Within transition-state theory with Eckart tunneling on ωB97M-V//ωB97X-D3(BJ), the gas-phase silylation Ni(dmap)2 + Si2H6 → Ni(SiH3)(dmap) + SiH3OCH(CH2N(CH3)2)(CH3) (dmap: 1-dimethylamino-2-propoxide) (remark: not checked against measurements; part of the path wasn't followed, so the barrier may be higher; needs a change of spin, so may be far slower; another path, which needs no crossing of spins, may set the rate) is found to have a common logarithm of the high-pressure-limit reaction probability per collision at 100 °C on the triplet potential energy surface of -8.7, a common logarithm of the high-pressure-limit reaction probability per collision at 200 °C on the triplet potential energy surface of -8.0, a common logarithm of the high-pressure-limit reaction probability per collision at 300 °C on the triplet potential energy surface of -7.6 and a common logarithm of the high-pressure-limit reaction probability per collision at 400 °C on the triplet potential energy surface of -7.2.
An ordered monolayer of the alkyne C20H38 (R-C≡CH → RCC* + ½ H2, R = octadecyl) on bare Ni(111) (5.5 molecules per nm², 2 per cell) was studied in BEEF-vdW on rev-vdW-DF2 geometries (remark: not checked against measurements), where its reaction energy per molecule relative to the uncoated surface and gas-phase molecules (negative = favorable) equals -2.22 eV and its surface work function prior to functionalisation equals 5.27 eV.
One Kr atom in a-MgSiO3 (at one cell's bottleneck, in a ring of 4 Mg, 3 Si and 7 O atoms, centred 1.56 Å from the nearest atom of the undisturbed glass, closest contact Kr to O 2.58 Å, at the transition state) was studied in r2SCAN+rVV10 (remark: a learned potential made the glass; bonds of the glass change; a lower path may be missing), where its largest harmonic wavenumber of the guest species with the host immobilized equals 220 cm-1 and its 2nd highest harmonic vibrational wavenumber of the guest in the rigid glass equals 110 cm-1.
the formation of C* and O* from surface-bound CO on the (110) facet of Mo with preadsorbed I at an areal density of 6.2 nm⁻² (surface cell area 1.12 nm²) was studied in harmonic transition-state theory on RPBE//rev-vdW-DF2 (remark: the barrier may be too high, as the path starts above the reactants' lowest state), where its log10 of the forward rate coefficient in s⁻¹ at 200 °C equals -4.1, its log10 of the forward rate coefficient in s⁻¹ at 300 °C equals -1.3, its log10 of the forward rate coefficient in s⁻¹ at 400 °C equals 0.7 and its log10 kb (s⁻¹ per site, unit coverages) at 300 °C equals -8.7.
Within HSE06 on r2SCAN geometries, a Zn atom (bonded to 4 O; 3.89 Å from the defect) at an O vacancy holding one H (charge +1; as H on metal; the missing O was bonded to 1 Ga and 3 Zn; nearest metals Zn at 1.7 Å, Zn at 2.0 Å, Ga at 2.1 Å, Zn at 2.9 Å and Ga at 3.4 Å) in a-Ga-Zn-O (cation ratio Ga:Zn = 1:1) (remark: such values missed their lab check; a learned potential made the glass) is found to have a C_Q(⁶⁷Zn) of 24.2 MHz.
gaseous Se(OH)(OtBu) (name: (tert-butoxo)(hydroxo)selenium) was studied in G0W0@ωB97X-D3(BJ)//ωB97X-D3(BJ), where its binding energy of the occupied level numbered 7 from the HOMO, degenerate sets counted once equals 13.3 eV, its binding energy of the occupied level numbered 8 from the HOMO, degenerate sets counted once equals 13.6 eV, its binding energy of the occupied level numbered 9 from the HOMO, degenerate sets counted once equals 14.3 eV, its binding energy of the occupied level numbered 10 from the HOMO, degenerate sets counted once equals 14.5 eV, its binding energy of the occupied level numbered 11 from the HOMO, degenerate sets counted once equals 15.6 eV and its binding energy of the occupied level numbered 12 from the HOMO, degenerate sets counted once equals 15.7 eV.
Within DD-PBE0 on HSE06 geometries, the complex formed by a C substitutional on N and a Mg substitutional on Al in 2H-aluminum nitride (charge -1, spin 1/2, about C3v symmetry, nucleus: Al with 4 N at 1.88 to 1.90 Å, 4.25 Å from the atom with the most spin, mean of 6 alike) is found to have a ²⁷Al quadrupolar coupling constant of 1.84 MHz and a site spin magnetisation (Voronoi-cell integration) of 0.002 electrons.
an O vacancy near the interface of HfO2/SiO2 on Si(110) (1.2 Å into the amorphous SiO2 from interface 1, the upper (110) face of Si against SiO2, at a site bonded to 2 Si) was studied in TASK (remark: one site in one model; one charge is only metastable; the defect moves or rebonds away from this site; not converged with the cell's size; the same calculation in HSE06 missed its lab check), where its Fermi energy relative to the Si VBM at which charge states +1 and 0 are equally stable equals -1.42 eV.
a Pca2_1 HfO2 (100) slab in vacuum (6 cation layers) (polarization along c, NH substituted for O on both surfaces, 1 per surface per 25 Å² cell) was studied in LDA on r2SCAN+rVV10 geometries (remark: not checked against measurements; the bare film is only metastable), where its ΔE per O → NH substitution vs. the bare slab (NH3 in, H2O out, negative if favorable) equals 0.922 eV.
F on O's site next to S on O's site in alpha-quartz SiO2 (space group P3221) (charge 0, spin 1/2, about C1 symmetry, nucleus: F with 1 Si at 1.58 Å, part of the defect, 2.88 Å from the atom with the most spin) was studied in r2SCAN on HSE06 geometries (remark: this charge is never the stable one), where its site spin magnetisation (Voronoi-cell integration) equals 0.001 electrons.
Within HSE06-D3(BJ)//r2SCAN+rVV10 with a CCSD(T) cluster correction, the etch step (*Si)(*SiH)2Si(NH2) + HF(g) → (*Si)(*SiH)SiF(NH2) + *SiH2 (HF breaking the Si-Si chain bond) on Si(110) with a single hydrogen atom chemisorbed on each first-layer silicon atom (1.25 nm² surface cell) (remark: r2SCAN+rVV10 missed its lab check on barriers) is found to have a ΔE‡ relative to the adsorbed reactants of 2.31 eV, an energy of the transition state with respect to the infinitely separated reactants of 1.87 eV and a reverse barrier of 1.93 eV.
The reaction H* + H* → H2(g) (recombinative desorption) at two bonded surface atoms (Al-H and Sb-H) on otherwise clean AlSb(110) (1.61 nm² cell) was studied in HSE06-D3(BJ)//r2SCAN+rVV10 (remark: r2SCAN+rVV10 missed its lab check on barriers), where its activation barrier equals 1.07 eV and its backward barrier from the adsorbed products equals 1.05 eV.
Within PBEsol on HSE06 geometries, the complex formed by a N substitutional on O and a P substitutional on Si in zirconium silicate (space group I41/amd, no. 141) (charge +1, spin 1/2, about Cs symmetry, nucleus: O with 1 P at 1.54 Å and 2 Zr at 2.20 to 2.42 Å, 2.43 Å from the atom with the most spin) is found to have an isotropic part of the ¹⁷O hyperfine tensor of 0.97 MHz, a ¹⁷O anisotropic hfi parameter (A∥ − a)/2 of -4.81 MHz, a ¹⁷O nuclear quadrupole coupling e²Qq/h of -4.77 MHz and a site spin magnetisation (Voronoi-cell integration) of 0.028 electrons.
The Si interstitial in wurtzite gallium nitride (defects of charge +2 at 1×10²⁰ cm⁻³, no scattering by free electrons or holes, mean over crystal directions) was studied in r2SCAN + T-matrix and Boltzmann transport (remark: this method missed its lab check on dopants that give free carriers; the defect's scattering is probably a little low; its structure depends on the supercell's size), where its lattice thermal conductivity at 300 K with defect scattering from force-constant changes only (defect mass neglected) equals 102 W m⁻¹ K⁻¹.
Within PBE0-D3(BJ)/SMD//B3LYP-D4, HF2⁻ attack on a SiH2(GeH3)-GeH3 cluster representing SiGe with Si–Ge bond rupture in aqueous medium (4 additional explicit water molecules, 1 M etchant, associative mechanism) (remark: this method missed its lab check) is found to have a Gibbs energy change ΔG for forming the prereaction complex from the separated reactants at 25 °C of 26.5 kJ mol⁻¹, a Gibbs free energy of the first transition state (Si-F bond formation and 2 H transfers) relative to the separated reactants at 25 °C of 65.9 kJ mol⁻¹, a G_rel of the 1st intermediate (adduct, T = 25 °C, referenced to separated reactants) of 50.0 kJ mol⁻¹, a Gibbs free energy of the second intermediate (bond cleaved, new group on the central atom) relative to the separated reactants at 25 °C of 80.7 kJ mol⁻¹, a Gibbs free energy of the third transition state (Si–F bond formation with 2 H transfers) relative to the separated reactants at 25 °C of 91.1 kJ mol⁻¹ and a G_rel of intermediate 3 (bond cleaved, new substituent on the central atom, 25 °C, zero at isolated reactants) of 74.7 kJ mol⁻¹.
The Pt interstitial in alpha-alumina (space group R-3c, no. 167) (total spin moment of 0 μB in the 0 charge state and 1 μB in the -1 charge state, with a metastable structure in the 0 charge state) was studied in HSE (remark: one charge is never the lowest (negative U); such values missed their lab check), where its Franck–Condon relaxation energy in charge state 0 after a vertical transition from charge state -1 equals 1.41 eV.
Within LC-ωPBE-D3(BJ)/SMD//B3LYP-D4, the cleavage of the Si–N bond of the silicon nitride cluster model Si(NH2)3-NH2 by NH3 in aqueous solution (3 additional explicit water molecules, 1 M etchant, associative mechanism) (remark: this method missed its lab check; in ωB97M-V/SMD it lies below a neighboring minimum, so is no barrier from that side) is found to have a G(TS4) − G(separated reactants) for Si-N cleavage at 25 °C of 53.3 kJ mol⁻¹.
Cl added to a Si dangling bond backed by two C and one N, near the interface between nitrided SiO2 and the (11-20) face of 4H-SiC (site 0.7 Å into 4H-SiC from slab interface 2) was studied in HSE (remark: one site in one model), where its net spin magnetic moment in charge state 0 equals 0.00 μ_B, its d(Cl–Si), shortest bond of the Cl atom, q = 0 equals 2.017 Å and its IAO charge of the Cl atom, charge state 0 equals -0.24 e.
Within DD-r2SCAN, the complex formed by a F substitutional on O and the In vacancy in bixbyite indium oxide (space group Ia-3, no. 206) (In site in a shell of 6 O, mean radius 2.19 Å, charge states +1 and 0 with net moments of 1 μB and 0 μB respectively) (remark: one charge is never the lowest (negative U)) is found to have a transition level ε(0/1+) measured from the VBM of 2.33 eV and a transition level ε(0/1+) measured down from the CBM of 1.19 eV.
Within HSE, Be migration by the vacancy mechanism in CaF2 (space group Fm-3m) (path: the lowest for long-range travel, on Ca's site, paired with a vacancy of Ca, charge -2) (remark: not checked against measurements) is found to have a migration energy of 1.59 eV, a volume of migration, defined as +∂Em/∂p of 9.0 Å³, a strain derivative of the migration barrier for biaxial strain in the (001) plane (tensile positive), minimum over orientations of -158 meV/%, a highest slope of migration energy vs. tensile biaxial strain in the (001) plane among hop orientations of 19 meV/%, a minimum strain derivative of the migration barrier over orientations, uniaxial stress along [110] (tensile strain positive) of -69 meV/% and a maximum strain derivative of the migration barrier over orientations, uniaxial stress along [110] (tensile strain positive) of 60 meV/%.
The band of the C-H stretch of CH2 bonded to two C (the higher in wavenumber of 2 such; one mode per cell) at the reacting site after the step Ru(chd)(CO)3 → Ru(chd)(CO)2* + CO (chd = 1,3-cyclohexadiene) on β-Si3N4(0001) (NH2: 6.0 nm⁻², NH: 6.0 nm⁻²) (cell area 1.5 nm²) was studied in GGA-PBEsol (remark: the product may have lower forms), where its avg. bond length (stretching bonds) equals 1.106 Å.
A Zn atom (with a share of the trapped electrons; neighbours O at 1.90, 2.10 and 2.14 Å; nearest metal Zn at 2.44 Å; 2.01 Å from the defect) at an O vacancy (charge 0; the missing O was bonded to 1 In and 3 Zn; nearest metals Zn at 1.5 Å, Zn at 2.0 Å, Zn at 2.4 Å, In at 2.5 Å and Zn at 3.1 Å) in amorphous In-Zn oxide (In:Zn = 1:5) was studied in HSE06 on r2SCAN geometries (remark: such values missed their lab check; a learned potential made the glass), where its C_Q(⁶⁷Zn) equals -22.6 MHz and its asymmetry parameter η of the electric field gradient tensor equals 0.51.
Within PBEsol on HSE06 geometries, a Mo substitutional on Ga in β-gallium oxide (space group C2/m, no. 12) (charge +1, spin 1, on the Ga site with 6 O at a mean 2.00 Å, about C1 symmetry, nucleus: Ga with 6 O at 1.92 to 2.08 Å, 3.09 Å from the atom with the most spin) is found to have a nuclear quadrupole coupling constant (NQCC) of gallium-69 of 12.2 MHz and a site spin magnetisation (Voronoi-cell integration) of 0.015 electrons.
an intermediate of the gas-phase ligand exchange Ni(acac)2 + Al(CH3)2Cl → Ni(acac)Cl + Al(acac)(CH3)2 (triplet, with both the old and the new bonds; acac: acetylacetonate) was studied in ωB97X-D3(BJ), where its Ni–O distance (bond broken in the reaction) equals 2.00 Å, its Ni-O Mayer bond order (bond broken by the reaction) equals 0.69, its Al–Cl distance (bond broken in the reaction) equals 2.24 Å, its Al-Cl Mayer bond order (bond broken by the reaction) equals 0.75, its Ni–Cl separation for the bond created by the reaction equals 2.42 Å and its Mayer bond order of the Ni–Cl bond formed in the reaction equals 0.44.
the Ge(SiH3)(OH)2-SiH3 + H2O2 reaction in water (Ge–Si bond oxidation, cluster model of SiGe) (no further explicit waters, etchant at 1 mol/L, an alternative to the lowest path found, multistep oxidation) was studied in LC-ωPBE-D3(BJ)/SMD//B3LYP-D4 (remark: this method missed its lab check; ωB97M-V's barriers for Ge and SiGe are far above those from measured etch rates), where its maximum Gibbs energy rise from the reactants or any minimum to a later transition state at 25 °C equals 129.6 kJ mol⁻¹.
Within harmonic transition-state theory on optB88-vdW//rev-vdW-DF2, the reaction SiO* → O* + Si* on Si-terminated Mo3Si(110) precovered with 11.8 O per nm² (surface cell area 1.35 nm²) (remark: the same calculation in rev-vdW-DF2 missed its lab check on clean surfaces' barriers; the surface itself rearranges; the layer rearranges into a higher form than its reference, and a lower one may exist; the layer has a lower arrangement that the search missed; the barrier may be too high, as the path starts above the reactants' lowest state; the saddle has no imaginary mode on a rigid slab) is found to have a log10 of the forward rate coefficient in s⁻¹ at 200 °C of -2.3, a log10 of the forward rate coefficient in s⁻¹ at 300 °C of 0.4 and a log10 of the forward rate coefficient in s⁻¹ at 400 °C of 2.2.
Within B3LYP-D4/C-PCM with 12 explicit outer waters, the uncharged aqueous species [Zr(C6H4NO2)(OH)3(H2O)] (octahedral, singlet, ligand bound by 1 carboxyl O and 1 ring N; ligand, in any protonation state: picolinate) is found to have a ⟨r(Zr–O_carboxyl)⟩ of 2.186 Å, an average Zr–N(ring) bond length of 2.403 Å, an average Zr–O distance to the hydroxo ligands of 2.010 Å, a mean Zr–O(H2O) bond length of 2.294 Å, a no. of H-bonds donated to outer H₂O of 5 and a no. of H-bonds accepted from outer H₂O of 5.
gaseous BeS (name: beryllium monosulfide) was studied in binary-encounter-Bethe (BEB) theory on G0W0 levels//ωB97X-D3(BJ) (remark: not checked against measurements), where its electron-impact total ionization cross section (TICS) at 70 eV equals 7.24 Å², its electron-impact total ionization cross section (TICS) at 100 eV equals 6.51 Å², its electron-impact total ionization cross section (TICS) at 200 eV equals 4.64 Å², its electron-impact total ionization cross section (TICS) at 500 eV equals 2.51 Å² and its electron-impact total ionization cross section (TICS) at 1000 eV equals 1.48 Å².
The complex formed by a C substitutional on O and an Y substitutional on Zr in ordered Hf0.5Zr0.5O2 (space group Pc, no. 7) (polar o-phase, alternating Hf/Zr (001) layers, q = +1, 3-coordinate O site, defect point group C1) was studied in HSE06 at r2SCAN's lattice, where its mean C–O distance (defect C to 2 O neighbours) equals 1.477 Å.
B on C's site next to Sn on C's site in C (space group Fd-3m) (charge 0, spin 1/2, about C3v symmetry, nucleus: C with 4 C at 1.51 to 1.56 Å, 4.37 Å from the atom with the most spin, mean of 3 alike) was studied in DD-PBE0 on HSE06 geometries, where its ¹³C isotropic hyperfine parameter a_iso equals 3.84 MHz, its dipolar ¹³C hyperfine coupling constant T (A∥ = a_iso + 2T) equals 1.60 MHz and its site spin magnetisation (Voronoi-cell integration) equals 0.011 electrons.
an O vacancy in the interfacial region between an amorphous Al2O3 film and the ZnO(11-20) substrate (3.9 Å inside the ZnO layer from interface no. 2, 4-fold Zn coordination) was studied in r²SCAN (remark: one site in one model; shallow levels aren't counted), where its q(EF = E_VBM), ZnO equals 2 e and its q(EF = E_CBM), ZnO equals 0.00 e.
the reaction of adsorbed Cp with adsorbed atomic O to form adsorbed cyclo[CCHCHCHCH] and adsorbed OH on Cu(111) was studied in optB88-vdW//rev-vdW-DF2 (remark: not checked against measurements), where its reaction energy E_rxn, non-interacting separate adsorbates equals 0.62 eV.